Calculated properties

We ran DFT-r2SCAN on monoclinic Cd$_4$SSe$_3$ in Pm, No. 6 ((001)-plane biaxial strain: +0.8%) and found that its energy difference ΔE with respect to the unstrained lattice is 0.802 meV/atom and its mean in-plane stress σ$_∥$ (positive = tensile) is 0.572 GPa.
When ZnAlAsSe in R3m (-0.5% biaxial strain in the (0001) plane) is calculated with DFT-PBEsol, the energy difference ΔE with respect to the unstrained lattice is 0.666 meV/atom and the mean in-plane stress σ$_∥$ (positive = tensile) is -0.733 GPa.
We ran DFT-PBEsol on orthorhombic Ca$_2$Y$_2$AgAuTe$_6$ in Amm2, No. 38 ((001)-plane biaxial strain: +2%) and found that its energy difference ΔE with respect to the unstrained lattice is 4.998 meV/atom and its mean in-plane stress σ$_∥$ (positive = tensile) is 1.386 GPa.
When tetragonal Pt$_4$Pd$_3$Si in I4/mmm, No. 139 (sheared by +2.25% between the [110] and [001] axes) is calculated with PET-OMat-S (machine-learned potential), the energy difference ΔE with respect to the unstrained lattice is 1.490 meV/atom and the tangential stress is 1.425 GPa.
When InAlN2 in P3m1 (+1.5% uniaxial strain along [0001]) is calculated with DFT-r2SCAN, the energy difference ΔE with respect to the unstrained lattice is 2.511 meV/atom and the σ (uniaxial, tension positive) is 4.253 GPa.
When Zn2STe in R3m (+1% biaxial strain in the (10-10) plane) is calculated with PET-OMAD-S+D3(BJ) (machine-learned potential), the energy difference ΔE with respect to the unstrained lattice is 1.553 meV/atom and the mean in-plane stress σ$_∥$ (positive = tensile) is 1.061 GPa.
We ran DFT-r2SCAN on cubic MgS$_2$ in Pa-3, No. 205 (ε$_{biax}$ = +2% in the (001) plane, all other strains zero) and found that its energy difference ΔE with respect to the unstrained lattice is 7.010 meV/atom and its mean in-plane stress σ$_∥$ (positive = tensile) is 2.925 GPa.
When orthorhombic Pb$_2$Sb$_2$O$_4$BrCl in Amm2, No. 38 (+1.6% uniaxial deformation along [001], cell otherwise fixed) is calculated with CHGNet 0.3.0 (machine-learned potential) (remark: doubtful: it relaxed to a cell whose proportions differ from the given one's by over 8%), the energy difference ΔE with respect to the unstrained lattice is 0.403 meV/atom and the σ (uniaxial, tension positive) is 0.321 GPa.
When Mg3V2O8 in Cmce (-1% biaxial strain in the (001) plane) is calculated with PET-MAD-S 1.6+D3(BJ) (machine-learned potential), the energy difference ΔE with respect to the unstrained lattice is 1.628 meV/atom and the mean in-plane stress σ$_∥$ (positive = tensile) is -2.414 GPa.
When BeHg3TeS3 in R3m (-2.4% uniaxial strain along [1-100], other dimensions held) is calculated with DFT (LDA), the energy difference ΔE with respect to the unstrained lattice is 4.170 meV/atom and the σ (uniaxial, tension positive) is -2.162 GPa.
We ran DFT-r2SCAN on monoclinic TaNbAsP in Pc, No. 7 ((010)-plane biaxial strain: +1%) and found that its energy difference ΔE with respect to the unstrained lattice is 4.371 meV/atom and its mean in-plane stress σ$_∥$ (positive = tensile) is 4.082 GPa.
We ran DFT-PBEsol on orthorhombic aluminum niobate in Cmmm, No. 65 (uniaxial strain ∥ [100]: +3%) and found that its energy difference ΔE with respect to the unstrained lattice is 15.33 meV/atom and its σ (uniaxial, tension positive) is 15.94 GPa.
When monoclinic MgPb$_5$SSe$_5$ in P2/m, No. 10 ((001)-plane biaxial strain: +1.5%) is calculated with DFT-PBEsol, the energy difference ΔE with respect to the unstrained lattice is 2.727 meV/atom and the mean in-plane stress σ$_∥$ (positive = tensile) is 1.079 GPa.
We ran SCAN on hexagonal Rb$_2$Ga$_2$SiGe in P-6m2, No. 187 ((0001)-plane biaxial strain: +1%) and found that its energy difference ΔE with respect to the unstrained lattice is 2.112 meV/atom and its mean in-plane stress σ$_∥$ (positive = tensile) is 1.233 GPa.
We ran SevenNet-0 (machine-learned potential) on GeSn2 in P3m1 (+3% uniaxial strain along [0001]) and found that its energy difference ΔE with respect to the unstrained lattice is 2.950 meV/atom and its σ (uniaxial, tension positive) is 0.974 GPa.
When cubic Ca$_3$AlO in Pm-3m, No. 221 (uniaxial strain ∥ [110]: +0.5%) is calculated with DFT-HSE06 (remark: doubtful: the k-mesh, or the interpolation on it, may be too coarse), the energy difference ΔE with respect to the unstrained lattice is 0.190 meV/atom and the σ (uniaxial, tension positive) is 0.532 GPa.
We ran DFT-r2SCAN on orthorhombic BeZn$_3$S$_2$Se$_2$ in Cmm2, No. 35 ((001)-plane biaxial strain: -1%) and found that its energy difference ΔE with respect to the unstrained lattice is 1.295 meV/atom and its mean in-plane stress σ$_∥$ (positive = tensile) is -1.068 GPa.
We ran WC on LiSc2TaO6 in R3 (+0.75% biaxial strain in the (0001) plane) and found that its energy difference ΔE with respect to the unstrained lattice is 1.240 meV/atom and its mean in-plane stress σ$_∥$ (positive = tensile) is 2.308 GPa.
When trigonal Al$_2$NP in P3m1, No. 156 ((11-20)-plane biaxial strain: +0.8%) is calculated with GAM, the energy difference ΔE with respect to the unstrained lattice is 1.290 meV/atom and the mean in-plane stress σ$_∥$ (positive = tensile) is 1.806 GPa.
We ran PET-MAD-S 1.6 (machine-learned potential) on CaWO4 in I41/a (+1.5% shear strain between [001] and [110]) and found that its energy difference ΔE with respect to the unstrained lattice is 0.326 meV/atom and its tangential stress is 0.525 GPa.
When monoclinic Cu$_2$CdPbS$_2$Se$_2$ in C2, No. 5 (sheared by +1.2% between the [010] and [100] axes) is calculated with HSE03, the energy difference ΔE with respect to the unstrained lattice is 0.338 meV/atom and the tangential stress is 0.379 GPa.
We ran PET-OMat-S (machine-learned potential) on hexagonal AgAuAl$_2$O$_4$ in P-6m2, No. 187 (uniaxial strain ∥ [0001]: +1%) and found that its energy difference ΔE with respect to the unstrained lattice is 1.506 meV/atom and its σ (uniaxial, tension positive) is 4.150 GPa.
When monoclinic TaAu$_5$ in C2/m, No. 12 (ε$_{biax}$ = +3% in the (001) plane, all other strains zero) is calculated with CHGNet 0.3.0 (machine-learned potential) (remark: doubtful: it relaxed to a cell whose proportions differ from the given one's by over 8%), the energy difference ΔE with respect to the unstrained lattice is 12.57 meV/atom and the mean in-plane stress σ$_∥$ (positive = tensile) is 2.823 GPa.
When tetragonal SnGe$_2$Si$_5$ in P-42m, No. 111 (uniaxial strain ∥ [001]: +1%) is calculated with SG4, the energy difference ΔE with respect to the unstrained lattice is 0.587 meV/atom and the σ (uniaxial, tension positive) is 0.885 GPa.